DFT results

GGA-PBEsol predicts that marcasite-type RuAs2 in Pnnm (+0.75% uniaxial strain parallel to [010]) has an electron effective mass of 0.74 m_e. GGA-PBE predicts that Ce2Cl3Br3 in Pm has a magnetic moment per atom of 0.25 μB/atom. PBE+D3(BJ) gives In2SeS in Cm a unit-cell edge length a of 16.51 Å, a cell length b of 3.960 Å, a c-axis lattice parameter of 13.72 Å, a mass per unit volume of 5.095 g/cm^3 and a mean nearest-neighbour distance of 2.598 Å. GGA-PBEsol gives hexagonal TiSiC2 in P63mc an atomic volume of 11.6 Å3/atom.